Simulation summary

When Y2Si2O7 (γ, P21/c) is measured, the bulk modulus is 112 GPa (ceramic).
Q: What does r2SCAN+rVV10 give for alpha-yttrium pyrosilicate?
A: The compression modulus is 143 GPa.

Q: What does r2SCAN meta-GGA give for the NbVC$_2$(10-14) surface (R-3m, #166) (remark: on (10−14), O next to Nb, H to C and Nb)?
A: The r2SCAN activation energy for dissociation of adsorbed H$_2$O is 0.61 eV and the r2SCAN transition-state energy for H$_2$O dissociation is -0.06 eV.

Q: What does r2SCAN meta-GGA give for Cd2Sn7Te10 (R-3m)?
A: The formation energy per atom is -0.28 eV atom⁻¹.

In the lab, Sc2Te3 (hexagonal) shows a density of 5.29 g/cm³ (298 K).
Task: estimate the r2SCANh result for scandium(III) telluride (R-3m, #166).
Answer: calculated minimum vertical gap between the valence and conduction bands 1.97 eV, calculated E$_g$ (with SOC) 1.03 eV, calculated density 5.05 g/cm³ and decomposition energy (negative if stable) 59 meV atom⁻¹